Calculated properties

Within rev-vdW-DF2, SiH2Cl2(a) → SiHCl2(a) + H(a) on NiSi(111)-Ni/Si is found to have a length of the breaking Si-H bond in the transition state of 1.56 Å, an imaginary frequency of the transition state (magnitude, rigid slab) of 38 cm^-1, a net atomic Bader charges summed over the adsorbate in the transition state of -0.05 e and a zero-point energy correction to the forward activation energy of -0.02 eV.